Q: What does r2SCAN give for a (100) slab of ordered Hf0.2Ti0.8C (space group C2/m, No. 12) (8.9 Å thick)?
A: The average distance from each atom to its closest neighbor is 2.069 Å, the slab thickness between the outermost nuclei is 7.757 Å and the smallest interatomic separation is 1.992 Å.

Task: estimate the BLYP result for a (100) slab of CaRh2GaSi (space group P4/nmm, No. 129) (8.2 Å thick).
Answer: calculated E_gap 0.00 eV

Task: estimate the HSE06 result for Ca3Ag2Ge4 (space group C2/m, No. 12).
Answer: density of states within about 0.2 eV of the Fermi energy 0.312 states/eV per atom

Task: estimate the SCAN+rVV10 result for a (010) slab of ZrTiTe3 (space group P2_1/m, No. 11) (7.6 Å thick) (remark: doubtful: it includes the strain energy of another functional's geometry).
Answer: surface energy 0.78 J/m²

Q: What does HSE06 give for Cs2CaCl2I2 (space group I4/mmm, No. 139)?
A: The calculated largest energy gap near the Fermi level is 5.380 eV and the calculated ε(lowest unoccupied) − ε(highest occupied) is 5.380 eV.

Q: What does HSE06 give for a titanium dopant on a hafnium site (Ti_Hf) (site 1 of 2) in Hf2InTe4 (space group P2/m, No. 10) (1 of 8 replaced) (remark: doubtful: it includes the strain energy of another functional's geometry)?
A: The ΔE_sub is 0.51 eV.

Task: estimate the v2-sregTM result for a (110) slab of Ni3AgAl4 (space group P4/mmm, No. 123) (10.2 Å thick).
Answer: density of states within about 0.2 eV of the Fermi energy 0.390 states/eV per atom

Task: estimate the PBEsol+D3(BJ) result for a gallium dopant on an aluminum site (Ga_Al) in Ag2Zn3Al2 (space group C2/m, No. 12) (1 of 8 replaced) (remark: doubtful: it includes the strain energy of another functional's geometry).
Answer: ΔE_sub 0.00 eV

Task: estimate the LDA result for Cu3Ag3Al2 (space group Pmm2, No. 25).
Answer: density of states within about 0.4 eV of the Fermi energy 0.294 states/eV per atom

Task: estimate the PBEsol result for a neutral B interstitial in MgHfPt14 (space group P4/mmm) (32-atom cell).
Answer: density of states within about 0.4 eV of the Fermi energy 0.974 states/eV per atom

Q: What does HSE06 give for a (010) slab of Cs2AuCuSe2 (space group C2/m, No. 12) (8.1 Å thick)?
A: The average distance from each atom to its closest neighbor is 2.677 Å, the slab thickness between the outermost nuclei is 5.739 Å and the smallest interatomic separation is 2.288 Å.

Task: estimate the PET-OMat-S (machine-learned potential) result for a tin dopant on an indium site (Sn_In) (site 2 of 2) in Sc12ZnIn3 (space group P4/mmm, No. 123) (1 of 6 replaced).
Answer: ΔE_sub -0.61 eV

Task: estimate the r²SCAN+SOC result for a neutral Pd interstitial in Ba2SrPd9 (space group C2/m) (36-atom cell, from the pure elements) (remark: doubtful: it includes the strain energy of another functional's geometry).
Answer: formation energy E_f 1.80 eV

Q: What does TASK give for ordered Ba0.8Sr0.2Te (space group Fmmm, No. 69)?
A: The calculated largest energy gap near the Fermi level is 3.019 eV and the calculated ε(lowest unoccupied) − ε(highest occupied) is 3.019 eV.

Q: What does r2SCAN give for a (100) slab of Au4GaSnSb2 (space group I4/mmm, No. 139) (11.2 Å thick)?
A: The average distance from each atom to its closest neighbor is 2.712 Å, the slab thickness between the outermost nuclei is 9.009 Å and the smallest interatomic separation is 2.625 Å.

Task: estimate the PBEsol result for a neutral He interstitial in Ag9In2Ga (space group P4/mmm) (24-atom cell, from the pure elements).
Answer: formation energy E_f 3.07 eV

Q: What does mBEEF give for a (110) slab of Ir2Ni (space group I4/mmm, No. 139) (9.5 Å thick)?
A: The electron work function is 5.51 eV.

Task: estimate the PBEsol result for a neutral V vacancy (site 3 of 4) in V15Rh (space group Pm-3m) (32-atom cell, V-rich).
Answer: formation energy E_f 2.88 eV

Q: What does LDA give for the (010) surface of Y5S6 (space group C2/m) (17.3 Å film) (remark: doubtful: it includes the strain energy of another functional's geometry)?
A: The surface energy is 1.71 J/m².

Task: estimate the HSE06 result for a tin dopant on a bismuth site (Sn_Bi) in YZrBi (space group I4/mmm, No. 139) (1 of 10 replaced).
Answer: density of states within about 0.4 eV of the Fermi energy 0.826 states/eV per atom

Q: What does PBEsol give for the (110) surface of Cs2TaBr6 (space group Fm-3m) (7.5 Å film)?
A: The surface energy is 0.10 J/m².

Task: estimate the rVV10 result for a neutral boron-on-cobalt antisite (B_Co) in MgScCo4B4 (space group P4/mmm, No. 123) (vs. pure elements, 40 atoms/cell) (remark: doubtful: it includes the strain energy of another functional's geometry).
Answer: formation energy E_f 1.52 eV

Task: estimate the HSE06 result for a cerium dopant on a lanthanum site (Ce_La) in perovskite LaYO3 (1 of 8 replaced).
Answer: calculated ε(lowest unoccupied) − ε(highest occupied) 4.053 eV, net magnetic moment of the simulation cell (spin only) 1 Bohr magnetons and maximum site-projected spin moment 0.979 Bohr magnetons

Task: estimate the LDA result for a neutral missing indium atom (V_In) (site 4 of 6) in In6AlP3As4 (space group Cm, No. 8) (vs. pure elements, 42 atoms/cell) (remark: doubtful: it includes the strain energy of another functional's geometry).
Answer: formation energy E_f 1.98 eV

Q: What does r²SCAN+SOC give for CaIr2B2 (space group Fddd)?
A: The density of states within about 0.2 eV of the Fermi energy is 0.157 states/eV per atom.

Q: What does AM05 give for a (010) slab of Ca2YAu2AgIn3 (space group Amm2, No. 38) (20.3 Å thick) (remark: doubtful: it includes the strain energy of another functional's geometry)?
A: The surface energy is 1.07 J/m².

Task: estimate the optB86b-vdW result for a molybdenum dopant on a tungsten site (Mo_W) (site 4 of 5) in V2W5C2N5 (space group P3m1, No. 156) (6.67% Mo substitution).
Answer: density of states within about 0.4 eV of the Fermi energy 0.340 states/eV per atom

Q: What does PBEsol give for Al substituting for Sn (site 1 of 4) in SnSiGe2 (space group P3m1) (1 in 12)?
A: The ΔE_sub is -0.25 eV.

Q: What does LDA give for a (101) slab of FeRh2Al3 (space group P4/mmm, No. 123) (8.3 Å thick)?
A: The electron work function is 4.46 eV.

Task: estimate the r2SCAN result for Zn substituting for Ga (site 3 of 3) in Y2Au3Ga4Al (space group C222) (1 in 12).
Answer: density of states within about 0.4 eV of the Fermi energy 0.357 states/eV per atom

Q: What does HSE06 give for a ruthenium dopant on a tantalum site (Ru_Ta) (site 1 of 3) in Ta3Nb2C2N3 (space group P3m1, No. 156) (1 of 12 replaced)?
A: The density of states within about 0.4 eV of the Fermi energy is 0.258 states/eV per atom.

Q: What does PBEsol give for Ca2IrPtSn4 (space group Amm2, No. 38)?
A: The average volume per atom is 22.1 Å^3/atom.